Calculated properties

With GGA-PBEsol, we obtain for tetragonal Ta2CoCu (P4/mmm) a volume of 14 Å³/atom. With rev-vdW-DF2, we obtain for VSeTe (P-6m2) an energy of formation of -0.5 eV/atom. With GGA-PBE, we obtain for niobium gallium carbide MAX phase a volume of 15 Å³/atom. With optB88-vdW, we obtain for Pt7Si4 (Imm2) a volume of 15 Å³/atom. Calculations on Al3NPAs (Cm) with GGA-PBEsol yield a density of states within about 0.4 eV of the Fermi level of 0.102 states/eV per atom. Calculations on orthorhombic hafnium zirconate (Pban) with GGA-PBE yield a volume of 11 Å³/atom. With GGA-PBEsol, we obtain for tetragonal RuAg (P4/mmm) (fixed RuIr cell) a density of states within about 0.2 eV of the Fermi level of 1.441 states/eV per atom and a mean Fermi velocity of 3.417 10⁵ m/s. Calculations on monoclinic Pt3CoGeSi3 (Pm) (under biaxial strain of -0.5% in the (001) plane) with GGA-PBEsol yield a density of states within about 0.2 eV of the Fermi level of 0.280 states/eV per atom, an energy relative to the unstrained cell of 0.745 meV/atom and a mean in-plane stress, positive in tension of -1.581 GPa. With r2SCAN+D3(BJ)-ATM, we obtain for orthorhombic LiSiNO (Pca2_1) (uniaxial strain ∥ [010]: -2.4%) a volume of 9 Å³/atom. With GGA-PBE, we obtain for rhombohedral Pb3CdS4 (R-3m) ((0001) in-plane biaxial strain of +3%, no out-of-plane cell relaxation) a mean electron mass of 0.19 m_e. Calculations on α-quartz silicon(IV) oxide (under biaxial strain of +0.75% in the (0001) plane) with PET-OMAD-S (machine-learned potential) yield an energy relative to the unstrained cell of 0.363 meV/atom and a mean in-plane stress, positive in tension of 0.607 GPa. With GGA-PBE, we obtain for zinc-blende gallium mononitride (uniaxial strain ∥ [001]: +2.25%) a density of 5.863 g/cm³, a mean distance to the nearest neighbour of 1.975 Å, a shortest distance from Ga to its first shell of neighbours of 1.975 Å, a longest distance from Ga to its first shell of neighbours of 1.975 Å and a mean transverse strain of -0.737 %. When unstrained GaN (zincblende, F-43m) is measured, the density is 6.095 g/cm³. With GGA-PBEsol, we obtain for tetragonal GeSnS4 (I-4) a bulk modulus of 17 GPa. With GGA-PBEsol, we obtain for In2SiGeO7 (Cm) (+1.6% uniaxial strain along [001], other dimensions held) an energy relative to the unstrained cell of 1.727 meV/atom and a uniaxial stress, positive in tension of 3.227 GPa. With GGA-PBEsol, we obtain for tetragonal HfZrSi2O8 (I-4m2) a volume of 11 Å³/atom. With rev-vdW-DF2, we obtain for CdCl2-type nickelous iodide (R-3m) (remark: not the ground state) an energy of formation of -0.4 eV/atom. Measurements on it find a formation enthalpy of -96.65 kJ/mol, or -0.3339 eV/atom (298 K).